Computed values

With HSE06 + spin-orbit coupling, we obtain for conduction-band electrons in tetragonal Ag2HgSiS4 (#121) a Seebeck coefficient α for a doping density of 1e+18/cm³ at 600 K of -390 μV K⁻¹, a Seebeck coefficient α for a doping density of 1e+19/cm³ at 600 K of -202 μV K⁻¹ and a Seebeck coefficient α for a doping density of 1e+20/cm³ at 600 K of -70 μV K⁻¹.
With r2SCAN, we obtain for orthorhombic BaCuO2 (barium cuprate) (#63) an E_f of -1.8 eV atom⁻¹.